DFT results

When Sn4Bi3 (R-3m) is calculated with r2SCAN+rVV10, the interband ε2 (3 eV) is 2.0 and the interband ε2 (5 eV) is 0.89.
When AuGe12Si16P3 (P1, triclinic) is calculated with r2SCAN shifted to the HSE06 gap, the refractive index at long wavelengths is 3.82, the electronic permittivity is 14.6, the refractive index at 589 nm is 4.36, the birefringence at long wavelengths is 0.110, the birefringence at 589 nm is 0.211 and the onset of direct absorption at 1 per μm is 0.87 eV.
When Hf2NbFe5B2 (P4/mbm, tetragonal) is calculated with r2SCAN meta-GGA, the quadrupole coupling size (Nb) is 9.82 MHz, the highest NQR line (Nb) is 1.64 MHz, the field gradient Vzz (B) is -0.13 ×10²¹ V/m², the field gradient's asymmetry (B) is 0.78, the quadrupole coupling size (B) is 0.127 MHz and the highest NQR line (B) is 0.070 MHz.
When Hf3Ni4Sb4 (I-42m, tetragonal) is calculated with r2SCAN meta-GGA, the energy above hull is 0.0 meV/atom, the cohesive energy is 5.02 eV/atom, the density is 9.59 g/cm³ and the formation energy with spin-orbit coupling is -0.667 eV/atom.
We ran r2SCAN meta-GGA on Ca6Cu2Zn (Immm, orthorhombic) and found that its resistivity times mean free path along worst axis is 30.4 ×10⁻¹⁶ Ω m² and its spin polarisation of current is -4 %.
When C16H32N4O8S2 (P-1, triclinic) is calculated with r2SCAN+rVV10, the volume is 8.5 Å³ per atom.
When ZnGe13Si17P (P1, triclinic) is calculated with r2SCAN meta-GGA, the mean Bader charge (Zn) is 0.26 e, the mean Bader charge (Ge) is -0.17 e, the mean Bader charge (Si) is 0.17 e and the mean Bader charge (P) is -0.92 e.
We ran r2SCAN meta-GGA on CuRu3O12 (R3c) and found that its net moment is 0.06 μB per atom.
We ran HSE06 hybrid DFT on RbTl2ScF6 (P2_1/c, monoclinic) and found that its calculated band gap is 5.74 eV.
When YMg2Co (Cmcm, orthorhombic) is calculated with r2SCAN meta-GGA, the volume is 21.1 Å³ per atom.
When Co3Ir (P6_3/mmc, hexagonal) is calculated with r2SCAN meta-GGA, the log moment slope with log volume is 0.67 and the hydrostatic bulk modulus is 245 GPa.
We ran r2SCAN meta-GGA on Ag4GaSn (Imma, orthorhombic) and found that its reflectance (450 nm) is 69 %, its reflectance (550 nm) is 64 %, its reflectance (633 nm) is 66 % and its reflectance (650 nm) is 67 %.
We ran r2SCAN meta-GGA on La3Cu4Zn4 (Immm, orthorhombic) and found that its shear modulus is 12.3 GPa, its Young's modulus is 34.8 GPa, its Poisson ratio is 0.42, its density is 6.97 g/cm³, its hydrostatic bulk modulus is 70.1 GPa and its universal anisotropy index is 2.9.
When LiLaOTe (P4/nmm, tetragonal) is calculated with r2SCAN meta-GGA, the field gradient Vzz (Li) is -0.039 ×10²¹ V/m², the field gradient's asymmetry (Li) is 0.00, the quadrupole coupling size (Li) is 0.038 MHz, the highest NQR line (Li) is 0.019 MHz, the field gradient Vzz (La) is 12.3 ×10²¹ V/m² and the field gradient's asymmetry (La) is 0.00.
When AgPuO3 (Pnma) is calculated with r2SCAN shifted to the HSE06 gap, the refractive index at 589 nm (along a) is 3.35, the refractive index at 589 nm (along b) is 3.24 and the refractive index at 589 nm (along c) is 3.28.
When the 119Sn Mössbauer effect in Li2PbSnCl6 (R3, rhombohedral) is calculated with r2SCAN+rVV10, the isomer shift against CaSnO3 or SnO2 (Sn) is 4.11 mm/s, the quadrupole splitting (Sn) is 0.55 mm/s, the field gradient Vzz (Sn) is -6.62 ×10²¹ V/m² and the field gradient's asymmetry (Sn) is 0.00.
We ran r2SCAN shifted to the HSE06 gap on CaGa4S7 (Pmn2_1, orthorhombic) and found that its onset of direct absorption at 1 per μm is 4.03 eV, its calculated onset above band gap is 0.24 eV, its onset of direct absorption at 10 per μm is 4.46 eV, its direct absorption at 589 nm is 0.00 per μm and its efficiency of an ideal solar cell 0.5 μm thick by direct absorption is 0.1 %.
We ran r2SCAN meta-GGA on CdTaO3F (P21/m) and found that its energy of formation is -2.66 eV per atom.
When Y3In5 (Cmcm) is calculated with r2SCAN meta-GGA, the absorption of a small sphere in water (400 to 700 nm) is 16 μm²/μm³ and the absorption of a small sphere in water (700 to 1350 nm) is 5.5 μm²/μm³.
When Sc6SiS4 (Cmcm, orthorhombic) is calculated with r2SCAN meta-GGA, the unscreened plasma energy of free electrons is 2.23 eV, the least unscreened plasma energy over polarisations is 1.89 eV, the lowest plasmon is 18.67 eV, the plasmonic quality −ε1/ε2 at 633 nm is 0.52, the sunlight absorbed by an opaque piece is 45 % and the daylight through a 10 nm film is 50 %.
When La2Co2Rh3B4 (Fmmm, orthorhombic) is calculated with r2SCAN meta-GGA, the elastic constant (C44) is 85.6 GPa, the elastic constant (C55) is 103 GPa and the elastic constant (C66) is 95.2 GPa.
We ran r2SCAN+rVV10 on PaHTe2 (R3m, rhombohedral) and found that its energy above hull is 0.0 meV/atom, its cohesive energy is 4.47 eV/atom, its density is 7.96 g/cm³ and its formation energy with spin-orbit coupling is -0.948 eV/atom.
When CaYZnGa (F-43m, cubic) is calculated with r2SCAN meta-GGA, the electrons per atom (filled shells, Y 4d) is 2.3, the band centre from the Fermi level (filled shells, Y 4d) is -2.02 eV, the electrons per atom (filled shells, Zn 3d) is 10, the band centre from the Fermi level (filled shells, Zn 3d) is -7.46 eV, the electrons per atom (filled shells, Ga 4s) is 1.4 and the band centre from the Fermi level (filled shells, Ga 4s) is -6.18 eV.
We ran r2SCAN meta-GGA on La2RuAg (P2/m, monoclinic) and found that its elastic constant (C46) is 5.0 GPa.